Relaxed structures from a DFT study of these cases:
- a 2-atom Mn cluster on bare θ-TaN(0001), ending in Ta
- a single Mn adatom on bare θ-TaN(0001), ending in Ta
- a 3-atom Mn cluster on bare θ-TaN(0001), ending in Ta
- a 4-atom Mn cluster on bare θ-TaN(0001), ending in Ta
- a 5-atom Mn cluster on bare θ-TaN(0001), ending in Ta
- a 6-atom Mn cluster on bare θ-TaN(0001), ending in Ta

They can include metastable forms and reference structures, such as a clean host or a free molecule. Learned potentials proposed many of the starting structures, and made any amorphous part.

A slab (Mn4N36Ta48, net moment 0.8 μB), relaxed in PBEsol with the first 36 atoms held:
88
Lattice="10.1499 0 0 -5.0749 8.79 0 0 0 27.1" pbc="T T F"
Ta 0 0 2
Ta 5.075 0 2
Ta 2.537 1.465 2
Ta 7.612 1.465 2
Ta 0 2.93 2
Ta 5.075 2.93 2
Ta -2.538 4.395 2
Ta 2.537 4.395 2
Ta 0 5.86 2
Ta 5.075 5.86 2
Ta -2.538 7.325 2
Ta 2.537 7.325 2
N 3.383 0 3.44
N 8.458 0 3.44
N 0.846 1.465 3.44
N 5.921 1.465 3.44
N -1.692 2.93 3.44
N 3.383 2.93 3.44
N 0.846 4.395 3.44
N 5.921 4.395 3.44
N -1.692 5.86 3.44
N 3.383 5.86 3.44
N -4.229 7.325 3.44
N 0.846 7.325 3.44
Ta 0 0 4.88
Ta 5.075 0 4.88
Ta 2.537 1.465 4.88
Ta 7.612 1.465 4.88
Ta 0 2.93 4.88
Ta 5.075 2.93 4.88
Ta -2.538 4.395 4.88
Ta 2.537 4.395 4.88
Ta 0 5.86 4.88
Ta 5.075 5.86 4.88
Ta -2.538 7.325 4.88
Ta 2.537 7.325 4.88
N 3.383 0.001 6.314
N 8.457 0.001 6.316
N 0.845 1.466 6.316
N 5.92 1.463 6.317
N -1.692 2.929 6.315
N 3.382 2.929 6.317
N 0.847 4.394 6.317
N 5.92 4.392 6.315
N -1.69 5.858 6.315
N 3.382 5.86 6.314
N -4.231 7.326 6.314
N 0.846 7.325 6.317
Ta -0.002 0.003 7.757
Ta 5.075 0.001 7.759
Ta 2.538 1.467 7.759
Ta 7.613 1.464 7.76
Ta 0 2.929 7.759
Ta 5.073 2.928 7.759
Ta -2.536 4.392 7.755
Ta 2.537 4.396 7.759
Ta 0.002 5.86 7.759
Ta 5.074 5.86 7.751
Ta -2.537 7.325 7.751
Ta 2.536 7.326 7.758
N 3.386 0.009 9.156
N 8.442 0.004 9.166
N 0.85 1.479 9.166
N 5.921 1.451 9.168
N -1.685 2.918 9.158
N 3.37 2.927 9.169
N 0.857 4.386 9.168
N 5.915 4.385 9.158
N -1.683 5.859 9.157
N 3.373 5.861 9.156
N 0.853 7.334 9.167
N 5.914 7.334 9.151
Ta -0.005 0.008 10.62
Ta 2.516 1.454 10.63
Ta 7.589 1.473 10.632
Ta 5.065 2.914 10.623
Ta 0.006 2.954 10.629
Ta -2.531 4.383 10.637
Ta 2.561 4.392 10.632
Ta 0.017 5.86 10.623
Ta 5.068 5.859 10.603
Ta -2.536 7.327 10.603
Ta 2.554 7.339 10.629
Ta -0.009 8.768 10.63
Mn 5.992 4.564 12.672
Mn -1.868 5.884 12.67
Mn -4.231 7.33 12.69
Mn -3.318 5.758 14.472

A slab (Mn4N36Ta48, net moment 4 μB), relaxed in PBEsol with the first 36 atoms held:
88
Lattice="10.1499 0 0 -5.0749 8.79 0 0 0 27.1" pbc="T T F"
Ta 0 0 2
Ta 5.075 0 2
Ta 2.537 1.465 2
Ta 7.612 1.465 2
Ta 0 2.93 2
Ta 5.075 2.93 2
Ta -2.538 4.395 2
Ta 2.537 4.395 2
Ta 0 5.86 2
Ta 5.075 5.86 2
Ta -2.538 7.325 2
Ta 2.537 7.325 2
N 3.383 0 3.44
N 8.458 0 3.44
N 0.846 1.465 3.44
N 5.921 1.465 3.44
N -1.692 2.93 3.44
N 3.383 2.93 3.44
N 0.846 4.395 3.44
N 5.921 4.395 3.44
N -1.692 5.86 3.44
N 3.383 5.86 3.44
N -4.229 7.325 3.44
N 0.846 7.325 3.44
Ta 0 0 4.88
Ta 5.075 0 4.88
Ta 2.537 1.465 4.88
Ta 7.612 1.465 4.88
Ta 0 2.93 4.88
Ta 5.075 2.93 4.88
Ta -2.538 4.395 4.88
Ta 2.537 4.395 4.88
Ta 0 5.86 4.88
Ta 5.075 5.86 4.88
Ta -2.538 7.325 4.88
Ta 2.537 7.325 4.88
N 3.384 0.001 6.318
N 0.844 1.465 6.32
N 5.922 1.464 6.318
N -1.691 2.929 6.319
N 3.381 2.93 6.317
N 0.844 4.395 6.32
N 5.922 4.395 6.318
N -1.691 5.86 6.319
N 3.381 5.86 6.317
N -4.229 7.326 6.318
N 0.845 7.325 6.32
N 3.384 8.789 6.319
Ta 5.073 2.929 7.749
Ta 5.073 5.861 7.749
Ta 0.002 -0.001 7.758
Ta 5.076 0 7.758
Ta 2.536 1.466 7.756
Ta 7.616 1.462 7.758
Ta -0.001 2.929 7.76
Ta -2.535 4.395 7.756
Ta 2.531 4.395 7.757
Ta -0.002 5.86 7.76
Ta -2.535 7.328 7.757
Ta 2.536 7.324 7.756
N 3.392 0.012 9.168
N 0.846 1.463 9.177
N 5.928 1.451 9.163
N -1.681 2.917 9.167
N 3.354 2.931 9.156
N 0.838 4.394 9.177
N 5.921 4.394 9.172
N -1.681 5.873 9.167
N 3.354 5.858 9.156
N -4.222 7.338 9.164
N 0.846 7.325 9.176
N 3.393 8.777 9.169
Ta 5.08 0.002 10.634
Ta 7.633 1.442 10.62
Ta 2.533 1.46 10.627
Ta 0.013 2.923 10.633
Ta 5.045 2.904 10.594
Ta -2.516 4.396 10.638
Ta 2.526 4.394 10.629
Ta 0.014 5.865 10.633
Ta 5.045 5.883 10.595
Ta -2.516 7.348 10.618
Ta 2.533 7.329 10.627
Ta -5.07 8.785 10.634
Mn 6.579 3.074 12.554
Mn 6.585 5.726 12.552
Mn 4.554 4.396 12.834
Mn 7.052 4.403 14.356

A slab (Mn4N36Ta48, net moment 13.6 μB), relaxed in PBEsol with the first 36 atoms held:
88
Lattice="10.1499 0 0 -5.0749 8.79 0 0 0 27.1" pbc="T T F"
Ta 0 0 2
Ta 5.075 0 2
Ta 2.537 1.465 2
Ta 7.612 1.465 2
Ta 0 2.93 2
Ta 5.075 2.93 2
Ta -2.538 4.395 2
Ta 2.537 4.395 2
Ta 0 5.86 2
Ta 5.075 5.86 2
Ta -2.538 7.325 2
Ta 2.537 7.325 2
N 3.383 0 3.44
N 8.458 0 3.44
N 0.846 1.465 3.44
N 5.921 1.465 3.44
N -1.692 2.93 3.44
N 3.383 2.93 3.44
N 0.846 4.395 3.44
N 5.921 4.395 3.44
N -1.692 5.86 3.44
N 3.383 5.86 3.44
N -4.229 7.325 3.44
N 0.846 7.325 3.44
Ta 0 0 4.88
Ta 5.075 0 4.88
Ta 2.537 1.465 4.88
Ta 7.612 1.465 4.88
Ta 0 2.93 4.88
Ta 5.075 2.93 4.88
Ta -2.538 4.395 4.88
Ta 2.537 4.395 4.88
Ta 0 5.86 4.88
Ta 5.075 5.86 4.88
Ta -2.538 7.325 4.88
Ta 2.537 7.325 4.88
N 0.847 1.464 6.317
N 5.917 1.464 6.315
N -1.69 2.932 6.315
N 3.383 2.93 6.317
N 0.846 4.394 6.317
N 5.919 4.396 6.317
N -1.693 5.86 6.317
N 3.382 5.86 6.317
N -4.229 7.325 6.317
N 0.844 7.323 6.317
N -1.691 8.789 6.317
N 3.384 8.787 6.315
Ta 7.612 1.465 7.743
Ta 2.539 1.465 7.758
Ta 0.002 2.931 7.758
Ta 5.072 2.932 7.758
Ta -2.538 4.398 7.758
Ta 2.537 4.395 7.758
Ta -0.001 5.858 7.758
Ta 5.074 5.861 7.758
Ta -2.538 7.325 7.758
Ta 2.537 7.322 7.758
Ta -5.073 8.789 7.758
Ta -0.002 8.788 7.758
N 0.862 1.464 9.165
N 5.909 1.464 9.153
N -1.687 2.938 9.153
N 3.379 2.931 9.169
N 0.848 4.395 9.169
N 5.912 4.408 9.165
N -1.693 5.862 9.169
N 3.382 5.856 9.169
N -4.227 7.322 9.169
N 0.837 7.311 9.166
N -1.695 8.787 9.169
N 3.388 8.779 9.153
Ta 0.012 0.012 10.628
Ta 2.568 1.464 10.628
Ta 7.612 1.464 10.585
Ta 0.009 2.915 10.627
Ta 5.079 2.947 10.628
Ta 2.536 4.396 10.621
Ta 7.595 4.396 10.627
Ta -0.016 5.833 10.628
Ta 5.058 5.886 10.628
Ta -2.536 7.324 10.621
Ta 2.521 7.321 10.63
Ta 0.004 8.774 10.63
Mn 8.376 0.15 12.719
Mn 6.091 1.472 12.719
Mn 8.376 2.784 12.717
Mn 7.615 1.469 14.761

A slab (Mn4N36Ta48, net moment 0.9 μB), relaxed in PBEsol with the first 36 atoms held:
88
Lattice="10.1499 0 0 -5.0749 8.79 0 0 0 27.1" pbc="T T F"
Ta 0 0 2
Ta 5.075 0 2
Ta 2.537 1.465 2
Ta 7.612 1.465 2
Ta 0 2.93 2
Ta 5.075 2.93 2
Ta -2.538 4.395 2
Ta 2.537 4.395 2
Ta 0 5.86 2
Ta 5.075 5.86 2
Ta -2.538 7.325 2
Ta 2.537 7.325 2
N 3.383 0 3.44
N 8.458 0 3.44
N 0.846 1.465 3.44
N 5.921 1.465 3.44
N -1.692 2.93 3.44
N 3.383 2.93 3.44
N 0.846 4.395 3.44
N 5.921 4.395 3.44
N -1.692 5.86 3.44
N 3.383 5.86 3.44
N -4.229 7.325 3.44
N 0.846 7.325 3.44
Ta 0 0 4.88
Ta 5.075 0 4.88
Ta 2.537 1.465 4.88
Ta 7.612 1.465 4.88
Ta 0 2.93 4.88
Ta 5.075 2.93 4.88
Ta -2.538 4.395 4.88
Ta 2.537 4.395 4.88
Ta 0 5.86 4.88
Ta 5.075 5.86 4.88
Ta -2.538 7.325 4.88
Ta 2.537 7.325 4.88
N 3.385 0 6.316
N 8.457 0 6.318
N 0.844 1.464 6.317
N 5.921 1.466 6.319
N 3.384 2.931 6.317
N 8.456 2.93 6.317
N 0.847 4.395 6.316
N 5.919 4.395 6.319
N -1.692 5.859 6.315
N 3.384 5.86 6.319
N 0.847 7.325 6.317
N 5.919 7.324 6.318
Ta 2.538 1.465 7.75
Ta 5.078 0 7.756
Ta 7.609 1.465 7.758
Ta -0.003 2.93 7.753
Ta 5.074 2.932 7.761
Ta 2.541 4.395 7.759
Ta 7.61 4.395 7.757
Ta 0.002 5.858 7.753
Ta 5.073 5.86 7.762
Ta -2.538 7.323 7.75
Ta 2.538 7.325 7.759
Ta 5.071 8.789 7.758
N 8.446 0 9.169
N 0.829 1.467 9.158
N 5.929 1.475 9.174
N 3.39 2.943 9.161
N 8.435 2.935 9.161
N 0.862 4.396 9.154
N 5.917 4.395 9.182
N -1.687 5.845 9.156
N 3.385 5.858 9.182
N 0.859 7.319 9.165
N 5.905 7.321 9.168
N -1.683 8.788 9.16
Ta 5.098 0.007 10.623
Ta 10.121 0.015 10.635
Ta 2.543 1.486 10.614
Ta 7.623 1.479 10.63
Ta -0.017 2.946 10.607
Ta 5.08 2.925 10.634
Ta 2.531 4.391 10.636
Ta 7.6 4.403 10.632
Ta 0.02 5.853 10.603
Ta 5.068 5.851 10.64
Ta -2.541 7.308 10.611
Ta 2.553 7.32 10.63
Mn 1.014 1.722 12.67
Mn -1.017 7.209 12.707
Mn 3.612 0.763 12.765
Mn -3.491 8.274 12.751

A slab (Mn4N36Ta48, net moment 4.5 μB), relaxed in PBEsol with the first 36 atoms held:
88
Lattice="10.1499 0 0 -5.0749 8.79 0 0 0 27.1" pbc="T T F"
Ta 0 0 2
Ta 5.075 0 2
Ta 2.537 1.465 2
Ta 7.612 1.465 2
Ta 0 2.93 2
Ta 5.075 2.93 2
Ta -2.538 4.395 2
Ta 2.537 4.395 2
Ta 0 5.86 2
Ta 5.075 5.86 2
Ta -2.538 7.325 2
Ta 2.537 7.325 2
N 3.383 0 3.44
N 8.458 0 3.44
N 0.846 1.465 3.44
N 5.921 1.465 3.44
N -1.692 2.93 3.44
N 3.383 2.93 3.44
N 0.846 4.395 3.44
N 5.921 4.395 3.44
N -1.692 5.86 3.44
N 3.383 5.86 3.44
N -4.229 7.325 3.44
N 0.846 7.325 3.44
Ta 0 0 4.88
Ta 5.075 0 4.88
Ta 2.537 1.465 4.88
Ta 7.612 1.465 4.88
Ta 0 2.93 4.88
Ta 5.075 2.93 4.88
Ta -2.538 4.395 4.88
Ta 2.537 4.395 4.88
Ta 0 5.86 4.88
Ta 5.075 5.86 4.88
Ta -2.538 7.325 4.88
Ta 2.537 7.325 4.88
N 3.383 0 6.321
N 8.459 0.001 6.319
N 0.847 1.467 6.32
N 5.922 1.463 6.32
N -1.692 2.93 6.321
N 3.384 2.929 6.319
N 0.845 4.395 6.319
N 5.921 4.394 6.319
N -1.694 5.86 6.32
N 3.383 5.86 6.321
N -4.229 7.326 6.319
N 0.845 7.325 6.319
Ta 0.002 0.004 7.756
Ta 2.539 1.466 7.758
Ta 7.614 1.464 7.758
Ta -0.001 2.932 7.758
Ta 5.077 2.926 7.756
Ta 2.537 4.394 7.754
Ta 7.61 4.394 7.758
Ta -0.005 5.86 7.755
Ta 5.076 5.86 7.754
Ta -2.539 7.326 7.758
Ta 2.537 7.326 7.754
Ta -0.001 8.788 7.758
N 3.383 0 9.178
N 8.469 0.018 9.163
N 0.854 1.479 9.171
N 5.929 1.451 9.171
N -1.692 2.93 9.178
N 3.394 2.912 9.163
N 0.824 4.395 9.162
N 5.931 4.376 9.163
N -1.708 5.86 9.17
N 3.383 5.86 9.179
N -4.218 7.344 9.162
N 0.824 7.325 9.162
Ta 0.022 0.037 10.616
Ta 2.541 1.464 10.632
Ta 7.616 1.466 10.632
Ta -0.002 2.932 10.631
Ta 5.097 2.893 10.617
Ta 2.518 4.365 10.618
Ta 7.612 4.392 10.631
Ta -0.043 5.86 10.615
Ta 5.11 5.86 10.618
Ta -2.538 7.328 10.631
Ta 2.518 7.356 10.618
Ta -0.003 8.788 10.631
Mn 4.134 4.554 12.613
Mn 1.869 5.864 12.627
Mn 4.135 7.17 12.618
Mn 3.399 5.856 14.464

A slab (Mn4N36Ta48, net moment 3.9 μB), relaxed in r2SCAN+rVV10 with the first 36 atoms held:
88
Lattice="10.1499 0 0 -5.0749 8.79 0 0 0 27.1" pbc="T T F"
Ta 0 0 2
Ta 5.075 0 2
Ta 2.537 1.465 2
Ta 7.612 1.465 2
Ta 0 2.93 2
Ta 5.075 2.93 2
Ta -2.538 4.395 2
Ta 2.537 4.395 2
Ta 0 5.86 2
Ta 5.075 5.86 2
Ta -2.538 7.325 2
Ta 2.537 7.325 2
N 3.383 0 3.44
N 8.458 0 3.44
N 0.846 1.465 3.44
N 5.921 1.465 3.44
N -1.692 2.93 3.44
N 3.383 2.93 3.44
N 0.846 4.395 3.44
N 5.921 4.395 3.44
N -1.692 5.86 3.44
N 3.383 5.86 3.44
N -4.229 7.325 3.44
N 0.846 7.325 3.44
Ta 0 0 4.88
Ta 5.075 0 4.88
Ta 2.537 1.465 4.88
Ta 7.612 1.465 4.88
Ta 0 2.93 4.88
Ta 5.075 2.93 4.88
Ta -2.538 4.395 4.88
Ta 2.537 4.395 4.88
Ta 0 5.86 4.88
Ta 5.075 5.86 4.88
Ta -2.538 7.325 4.88
Ta 2.537 7.325 4.88
N 3.385 0 6.323
N 8.457 0 6.325
N 0.845 1.464 6.322
N 5.92 1.466 6.324
N 3.384 2.93 6.324
N 8.454 2.931 6.323
N 0.848 4.395 6.321
N 5.919 4.395 6.326
N -1.693 5.86 6.322
N 3.384 5.859 6.326
N 0.848 7.326 6.323
N 5.919 7.325 6.325
Ta 5.077 0 7.768
Ta 10.147 0 7.77
Ta 2.538 1.464 7.764
Ta 7.609 1.466 7.769
Ta -0.003 2.93 7.759
Ta 5.074 2.932 7.774
Ta 2.542 4.394 7.771
Ta 7.609 4.397 7.77
Ta 0.002 5.86 7.761
Ta 5.074 5.859 7.776
Ta -2.538 7.325 7.765
Ta 2.54 7.324 7.771
N 8.449 0.001 9.186
N 0.832 1.469 9.174
N 5.927 1.473 9.191
N 3.386 2.934 9.186
N 8.434 2.936 9.177
N 0.86 4.391 9.166
N 5.919 4.396 9.2
N -1.69 5.853 9.178
N 3.386 5.855 9.201
N 0.861 7.318 9.18
N 5.909 7.322 9.19
N -1.684 8.787 9.177
Ta 10.114 0.021 10.65
Ta -0.032 2.95 10.609
Ta 0.034 5.842 10.614
Ta -2.542 7.311 10.648
Ta 0.034 8.789 10.641
Ta 2.533 1.47 10.654
Ta 7.62 1.48 10.662
Ta 5.084 2.927 10.663
Ta -2.545 4.41 10.67
Ta 2.535 4.379 10.671
Ta 5.067 5.858 10.671
Ta 2.557 7.316 10.664
Mn 1.073 1.849 12.841
Mn -1.002 7.11 12.816
Mn 3.734 0.965 12.921
Mn -3.661 7.987 12.941

A slab (Mn4N36Ta48, net moment 0.5 μB), relaxed in RPBE with the first 36 atoms held:
88
Lattice="10.1499 0 0 -5.0749 8.79 0 0 0 27.1" pbc="T T F"
Ta 0 0 2
Ta 5.075 0 2
Ta 2.537 1.465 2
Ta 7.612 1.465 2
Ta 0 2.93 2
Ta 5.075 2.93 2
Ta -2.538 4.395 2
Ta 2.537 4.395 2
Ta 0 5.86 2
Ta 5.075 5.86 2
Ta -2.538 7.325 2
Ta 2.537 7.325 2
N 3.383 0 3.44
N 8.458 0 3.44
N 0.846 1.465 3.44
N 5.921 1.465 3.44
N -1.692 2.93 3.44
N 3.383 2.93 3.44
N 0.846 4.395 3.44
N 5.921 4.395 3.44
N -1.692 5.86 3.44
N 3.383 5.86 3.44
N -4.229 7.325 3.44
N 0.846 7.325 3.44
Ta 0 0 4.88
Ta 5.075 0 4.88
Ta 2.537 1.465 4.88
Ta 7.612 1.465 4.88
Ta 0 2.93 4.88
Ta 5.075 2.93 4.88
Ta -2.538 4.395 4.88
Ta 2.537 4.395 4.88
Ta 0 5.86 4.88
Ta 5.075 5.86 4.88
Ta -2.538 7.325 4.88
Ta 2.537 7.325 4.88
N 3.384 0 6.345
N 8.458 0 6.347
N 0.844 1.464 6.345
N 5.921 1.466 6.347
N 3.384 2.93 6.347
N 8.456 2.931 6.346
N 0.847 4.395 6.344
N 5.919 4.395 6.348
N -1.693 5.86 6.344
N 3.384 5.859 6.348
N 0.847 7.326 6.345
N 5.919 7.324 6.347
Ta 5.077 0 7.812
Ta 10.148 -0.001 7.814
Ta 2.538 1.465 7.809
Ta 7.61 1.465 7.813
Ta -0.003 2.93 7.805
Ta 5.074 2.931 7.817
Ta 2.541 4.395 7.814
Ta 7.609 4.396 7.812
Ta 0.001 5.859 7.806
Ta 5.074 5.859 7.818
Ta -2.538 7.324 7.809
Ta 2.539 7.325 7.814
N 0.833 1.468 9.242
N 8.437 2.936 9.245
N 0.859 4.394 9.234
N -1.691 5.852 9.243
N 0.859 7.321 9.248
N -1.684 8.789 9.245
N 8.449 0 9.253
N 5.927 1.472 9.259
N 3.386 2.937 9.251
N 5.918 4.394 9.266
N 3.385 5.856 9.267
N 5.909 7.321 9.255
Ta 5.1 0.004 10.733
Ta 10.122 0.013 10.741
Ta 2.538 1.477 10.743
Ta 7.621 1.477 10.744
Ta -0.022 2.947 10.707
Ta 5.081 2.925 10.748
Ta 7.601 4.404 10.748
Ta 0.025 5.848 10.705
Ta -2.54 7.311 10.736
Ta 2.553 7.32 10.744
Ta 2.533 4.386 10.752
Ta 5.068 5.853 10.753
Mn 1.006 1.765 12.904
Mn -1 7.128 12.913
Mn 3.65 0.857 13.016
Mn -3.612 8.073 13.011

A slab (Mn4N36Ta48, net moment 10.2 μB), relaxed in r2SCAN+rVV10 with the first 36 atoms held:
88
Lattice="10.1499 0 0 -5.0749 8.79 0 0 0 27.1" pbc="T T F"
Ta 0 0 2
Ta 5.075 0 2
Ta 2.537 1.465 2
Ta 7.612 1.465 2
Ta 0 2.93 2
Ta 5.075 2.93 2
Ta -2.538 4.395 2
Ta 2.537 4.395 2
Ta 0 5.86 2
Ta 5.075 5.86 2
Ta -2.538 7.325 2
Ta 2.537 7.325 2
N 3.383 0 3.44
N 8.458 0 3.44
N 0.846 1.465 3.44
N 5.921 1.465 3.44
N -1.692 2.93 3.44
N 3.383 2.93 3.44
N 0.846 4.395 3.44
N 5.921 4.395 3.44
N -1.692 5.86 3.44
N 3.383 5.86 3.44
N -4.229 7.325 3.44
N 0.846 7.325 3.44
Ta 0 0 4.88
Ta 5.075 0 4.88
Ta 2.537 1.465 4.88
Ta 7.612 1.465 4.88
Ta 0 2.93 4.88
Ta 5.075 2.93 4.88
Ta -2.538 4.395 4.88
Ta 2.537 4.395 4.88
Ta 0 5.86 4.88
Ta 5.075 5.86 4.88
Ta -2.538 7.325 4.88
Ta 2.537 7.325 4.88
N 3.383 0 6.326
N 8.458 -0.001 6.324
N 0.847 1.468 6.324
N 5.922 1.462 6.324
N -1.692 2.93 6.326
N 3.383 2.931 6.324
N 0.846 4.395 6.324
N 5.92 4.396 6.324
N -1.695 5.86 6.324
N 3.383 5.86 6.327
N -4.23 7.324 6.324
N 0.846 7.325 6.324
Ta 0.001 0.003 7.763
Ta 2.539 1.467 7.769
Ta 7.614 1.463 7.769
Ta 0.001 2.933 7.769
Ta 5.076 2.927 7.763
Ta 2.538 4.396 7.77
Ta 7.609 4.394 7.769
Ta -0.003 5.86 7.763
Ta 5.073 5.86 7.771
Ta -2.54 7.326 7.769
Ta 2.538 7.324 7.771
Ta 0 8.787 7.769
N 3.383 0 9.193
N 8.467 0.013 9.181
N 5.929 1.45 9.181
N 0.854 1.48 9.181
N -1.692 2.93 9.193
N 3.392 2.917 9.181
N 0.83 4.396 9.181
N 5.927 4.381 9.181
N -1.709 5.86 9.181
N 3.383 5.86 9.202
N -4.223 7.34 9.181
N 0.83 7.324 9.181
Ta 0.022 0.037 10.625
Ta 5.096 2.893 10.625
Ta -0.043 5.86 10.624
Ta 2.544 1.467 10.66
Ta 7.619 1.463 10.66
Ta -0.002 2.937 10.66
Ta 2.52 4.365 10.656
Ta 7.607 4.39 10.66
Ta 5.11 5.86 10.657
Ta -2.542 7.33 10.66
Ta 2.52 7.356 10.657
Ta -0.002 8.783 10.66
Mn 4.205 4.434 12.796
Mn 1.737 5.859 12.796
Mn 4.205 7.284 12.797
Mn 3.381 5.858 14.85

A slab (Mn4N36Ta48, net moment 4.8 μB), relaxed in RPBE with the first 36 atoms held:
88
Lattice="10.1499 0 0 -5.0749 8.79 0 0 0 27.1" pbc="T T F"
Ta 0 0 2
Ta 5.075 0 2
Ta 2.537 1.465 2
Ta 7.612 1.465 2
Ta 0 2.93 2
Ta 5.075 2.93 2
Ta -2.538 4.395 2
Ta 2.537 4.395 2
Ta 0 5.86 2
Ta 5.075 5.86 2
Ta -2.538 7.325 2
Ta 2.537 7.325 2
N 3.383 0 3.44
N 8.458 0 3.44
N 0.846 1.465 3.44
N 5.921 1.465 3.44
N -1.692 2.93 3.44
N 3.383 2.93 3.44
N 0.846 4.395 3.44
N 5.921 4.395 3.44
N -1.692 5.86 3.44
N 3.383 5.86 3.44
N -4.229 7.325 3.44
N 0.846 7.325 3.44
Ta 0 0 4.88
Ta 5.075 0 4.88
Ta 2.537 1.465 4.88
Ta 7.612 1.465 4.88
Ta 0 2.93 4.88
Ta 5.075 2.93 4.88
Ta -2.538 4.395 4.88
Ta 2.537 4.395 4.88
Ta 0 5.86 4.88
Ta 5.075 5.86 4.88
Ta -2.538 7.325 4.88
Ta 2.537 7.325 4.88
N 3.383 0 6.349
N 8.459 0 6.347
N 0.847 1.467 6.348
N 5.921 1.463 6.348
N -1.692 2.93 6.349
N 3.384 2.93 6.347
N 0.845 4.395 6.347
N 5.92 4.394 6.347
N -1.694 5.86 6.348
N 3.383 5.86 6.349
N -4.229 7.326 6.347
N 0.845 7.325 6.347
Ta 0.001 0.003 7.81
Ta 2.539 1.466 7.813
Ta 7.614 1.464 7.813
Ta 0 2.932 7.813
Ta 5.076 2.927 7.811
Ta 2.537 4.395 7.811
Ta 7.61 4.394 7.813
Ta -0.004 5.86 7.81
Ta 5.075 5.86 7.811
Ta -2.54 7.326 7.813
Ta 2.537 7.325 7.811
Ta 0 8.788 7.813
N 8.468 0.015 9.248
N 3.393 2.915 9.248
N 0.828 4.396 9.248
N 5.928 4.379 9.248
N -4.221 7.341 9.248
N 0.828 7.324 9.248
N 3.383 0 9.261
N 0.854 1.479 9.252
N 5.928 1.451 9.252
N -1.692 2.93 9.261
N -1.708 5.86 9.252
N 3.383 5.86 9.263
Ta 0.019 0.034 10.724
Ta 2.541 1.464 10.744
Ta 7.616 1.466 10.743
Ta -0.003 2.933 10.743
Ta 5.094 2.896 10.724
Ta 2.521 4.367 10.738
Ta 7.611 4.391 10.744
Ta -0.039 5.86 10.724
Ta 5.108 5.86 10.737
Ta -2.539 7.329 10.743
Ta 2.521 7.354 10.738
Ta -0.003 8.787 10.743
Mn 4.158 4.517 12.853
Mn 1.83 5.861 12.854
Mn 4.159 7.204 12.853
Mn 3.382 5.861 14.899

A slab (Mn5N36Ta48, net moment 15.9 μB), relaxed in PBEsol with the first 36 atoms held:
89
Lattice="10.1499 0 0 -5.0749 8.79 0 0 0 27.1" pbc="T T F"
Ta 0 0 2
Ta 5.075 0 2
Ta 2.537 1.465 2
Ta 7.612 1.465 2
Ta 0 2.93 2
Ta 5.075 2.93 2
Ta -2.538 4.395 2
Ta 2.537 4.395 2
Ta 0 5.86 2
Ta 5.075 5.86 2
Ta -2.538 7.325 2
Ta 2.537 7.325 2
N 3.383 0 3.44
N 8.458 0 3.44
N 0.846 1.465 3.44
N 5.921 1.465 3.44
N -1.692 2.93 3.44
N 3.383 2.93 3.44
N 0.846 4.395 3.44
N 5.921 4.395 3.44
N -1.692 5.86 3.44
N 3.383 5.86 3.44
N -4.229 7.325 3.44
N 0.846 7.325 3.44
Ta 0 0 4.88
Ta 5.075 0 4.88
Ta 2.537 1.465 4.88
Ta 7.612 1.465 4.88
Ta 0 2.93 4.88
Ta 5.075 2.93 4.88
Ta -2.538 4.395 4.88
Ta 2.537 4.395 4.88
Ta 0 5.86 4.88
Ta 5.075 5.86 4.88
Ta -2.538 7.325 4.88
Ta 2.537 7.325 4.88
N 3.382 -0.001 6.316
N 8.459 0.001 6.311
N 0.846 1.465 6.314
N 5.918 1.466 6.316
N -1.692 2.931 6.314
N 3.382 2.93 6.316
N 0.845 4.394 6.317
N 5.92 4.394 6.316
N -1.692 5.859 6.316
N 3.384 5.857 6.314
N -4.228 7.324 6.316
N 0.843 7.324 6.314
Ta 2.537 7.324 7.743
Ta 0.002 0 7.751
Ta 5.071 0.001 7.755
Ta 2.536 1.466 7.759
Ta 7.611 1.467 7.751
Ta 0 2.931 7.758
Ta 5.074 2.93 7.761
Ta -2.537 4.394 7.759
Ta 2.536 4.394 7.759
Ta -0.001 5.859 7.759
Ta 5.077 5.857 7.755
Ta -2.537 7.324 7.761
N 8.461 0.005 9.137
N 3.372 0.005 9.158
N 0.857 1.477 9.163
N 5.91 1.476 9.168
N -1.687 2.946 9.163
N 3.369 2.924 9.172
N 0.839 4.384 9.166
N 5.931 4.388 9.158
N -1.69 5.845 9.172
N 3.378 5.854 9.159
N -4.214 7.321 9.168
N 0.843 7.317 9.159
Ta 0.011 0.006 10.624
Ta 5.063 0.005 10.64
Ta 2.539 1.461 10.633
Ta 7.612 1.478 10.624
Ta -0.005 2.921 10.627
Ta 5.052 2.941 10.638
Ta 2.523 4.39 10.632
Ta 7.608 4.394 10.633
Ta 0.003 5.845 10.632
Ta 5.085 5.852 10.64
Ta -2.517 7.311 10.638
Ta 2.544 7.337 10.597
Mn 6.07 1.306 12.632
Mn 5.709 7.375 12.632
Mn 8.468 0.017 12.741
Mn 3.437 6.099 12.703
Mn 1.025 7.491 12.703
